We ran HISS on Zr2CrMnCo2 (space group Cmcm) (remark: doubtful: it relaxed to a cell whose proportions differ from the given one's by over 8%) and found that its calculated E_gap is 0.00 eV.